Simulation summary

- Ni2PtCoMn2 in No. 99: DFT (PBEsol) (remark: doubtful) E_MCA (positive: easy axis, negative: easy plane) 0.126 meV atom⁻¹, magnetocrystalline anisotropy energy density (positive for an easy axis) 1.704 MJ/m³